Computed values

When a substitutional In impurity at the Sn site in Sn2Pd9V (space group P4/mmm, No. 123) (1/4 substitution) is calculated with AM05 (remark: doubtful), the total spin moment per cell is 1.272 μ_B.

We ran DFT-r2SCAN on Al4In4S7I (space group P1, No. 1) (short dopant–dopant distance) and found that its DOS within ~0.4 eV of EF is 0.055 states/eV per atom.

We ran SCAN+rVV10 on a substitutional Au impurity at the Si site in beta1-Ni3Si (11.1% Au doping) and found that its DOS within ~0.4 eV of EF is 0.827 states/eV per atom.

We ran PET-OMAD-S (machine-learned potential) on a neutral Ta antisite on the Al site (next to 8 Al, 1 Nb, 1 Ta and 2 W) in Al9WNbTa (space group Fmm2, No. 42) (36-atom supercell, referenced to the pure elements) and found that its energy of formation is 0.86 eV.